Simulation summary

| formula | symmetry | system | theory | remark | substitutional energy [eV] |
|---|---|---|---|---|---|
| HfSn2PtSe8 | - | Sb_Sn (site 2 of 2) in a sheet, site fraction 1/6 | r²SCAN | - | 0.89 |
| AsK4PZn | R3m, no. 160 | rubidium substitutional on potassium (next to 3 As, 6 K and 1 P), 1 out of 16 | PET-OMat-S (machine-learned potential) | - | 0.10 |
| CaRh6Ge3Sb | P-6m2, #187 | Sn_Ge, site fraction 1/9 | HSE | - | 0.53 |
| ZrNbSi2As2 | P4mm | Hf substituting for Zr, 1 in 4 | r2SCAN+SOC | doubtful: it includes the strain energy of another functional's geometry | 0.23 |
| Ti5Ta3N4 | P4mm | W substituting for Ti (site 1 of 5), 1 in 20 | PET-OMAD-S (machine-learned potential) | - | 0.30 |
| Ti2NAs | P6_3/mmc, #194 | Bi_Ti, site fraction 1/16 | r2SCAN+rVV10+SOC | - | 7.55 |
| Cs2Mn3Se4 | Ibam, #72 | Bi_Mn (site 1 of 2), site fraction 1/12 | r2SCAN+rVV10 | not the ground state; doubtful: it includes the strain energy of another functional's geometry | 2.46 |
| NiSi | Pmmn | Sb substituting for Si, 1 in 16 | PET-OMAD-S (machine-learned potential) | - | 2.06 |
| ordered Ba0.5Ca0.5NiSi | P4mm, #99 | Lu_Ba, site fraction 1/4 | r2SCAN+SOC | - | -0.23 |
| Ag2ZnSiS4 | Pc | Hg substituting for Zn, 1 in 4 | rMS-RPBEl | doubtful: it includes the strain energy of another functional's geometry | 1.34 |
| Hf2Ge | I4/mcm | Ba substituting for Hf, 1 in 16 | GGA-PBEsol | - | 3.84 |
| Ni3Zn4 | P6_3/m, #176 | Al_Zn (next to 9 Ni and 3 Zn), site fraction 1/16 | r2SCAN+SOC | doubtful: it includes the strain energy of another functional's geometry | -0.94 |
| MgLaPt4Al2 | R-3m, #166 | Si_Al, site fraction 1/8 | r2SCAN+SOC | doubtful: it includes the strain energy of another functional's geometry | 0.71 |
| TaRuP | Pnma | Ir substituting for Ru, 1 in 8 | OFR2 | doubtful: it includes the strain energy of another functional's geometry | 0.22 |
| Ti2Rh | I4/mmm, #139 | Lu_Ti, site fraction 1/18 | SOGGA | - | 1.13 |
| Mo6IrCu | Pm-3, #200 | Li_Cu, site fraction 1/4 | r²SCAN | - | 0.59 |
| Ti4MoCo3 | P4/mmm, #123 | Sc_Ti (next to 4 Co, 4 Mo and 6 Ti), site fraction 1/16 | r2SCAN+rVV10 | - | 0.69 |
| LaAuAs | P6_3/mmc, #194 | Sn_As, site fraction 1/8 | GGA-PBEsol | - | 0.58 |
| Ti2As | P31m, #157 | Mo_Ti (11-fold site), site fraction 1/18 | OFR2 | doubtful: it includes the strain energy of another functional's geometry | 1.39 |
| PbSnSSe | Cm | P substituting for Se (next to 2 Pb and 3 Sn), 1 in 6 | rVV10 | - | 1.66 |
| γ-InSe | R3m, #160 | Re_In (site 2 of 2), site fraction 1/14 | rVV10 | - | 3.73 |
| SC16 GaAs | Pa-3, #205 | Te_Ga, site fraction 1/32 | rev-vdW-DF2 | doubtful: it includes the strain energy of another functional's geometry | 1.25 |
| CsAgC2 | P4_2/mmc, #131 | Si_C, site fraction 1/16 | r²SCAN | - | 1.89 |
| La3Zn8In3 | C2/m, #12 | Pb_In (8-fold site), site fraction 1/6 | PET-OMat-S (machine-learned potential) | - | 0.22 |